Calculated properties

Within PBE, a 2D sheet of TaS2 (tantalum disulfide) is found to have a density of states N(E) averaged over approximately EF ± 0.2 eV of 0.492 states/eV per atom.